ordered CdSe₀.₁₂₅S₀.₁₂₅Te₀.₇₅ (Cm); PBE; electron band mass 0.07 mₑ